Calculated properties

crystal & symmetry & functional & remark & result & experiment \\
\hline
K2CeS3 & C2/m & HSE06 hybrid DFT & - & theoretical Eg (direct) 2.43 eV; theoretical E_gap with SO coupling 2.35 eV & - \\
SnWO4 & P2_1/c & r2SCAN meta-GGA & - & VB1–VB2 splitting 0.00 eV & - \\
La2CoC & Pmmn & r2SCAN + SOC & - & magnetocrystalline anisotropy K 0.016 MJ/m³; magnetocrystalline anisotropy (MCA) 0.0093 meV per magnetic atom & - \\
CuAu5In2 & Pbam & r2SCAN meta-GGA & - & plasma energy 7.06 eV; rms electron group velocity at EF 11.2 ×10⁵ m/s; product of resistivity and mean free path 11.4 ×10⁻¹⁶ Ω m²; ħω_p,min 6.82 eV; largest principal plasma frequency 7.32 eV; ρ × λ (best axis) 11.0 ×10⁻¹⁶ Ω m² & - \\
CsBeAuS2 & Cmme & HSE06 hybrid DFT & - & theoretical electronic band gap 2.01 eV & - \\
MnP2O6 & C2/c & r2SCAN+U shifted to the HSE06 gap & - & n(0) 1.61; electronic part of the relative permittivity (εel) 2.59; index of refraction n for 589 nm light 1.62; zero-frequency electronic birefringence Δn(0) 0.027; 589 nm birefringence 0.028; νd 72 & MnP2O6 (amorphous): refractive index 1.577 (at 546.06 nm, melt-quenched glass) \\
Li3Pr2(BO3)3 & P2_1/c & HSE06 hybrid DFT & 4f levels left out & theoretical electronic band gap 6.41 eV & - \\
LaIrPF & P4/nmm & r2SCAN meta-GGA & - & ε2^inter(0.5 eV) 19; ε2^inter(0.75 eV) 15; ε2^inter(1 eV) 15; ε2^inter(1.25 eV) 8.5; ε2^inter(1.5 eV) 6.4; ε2^inter(2 eV) 12 & - \\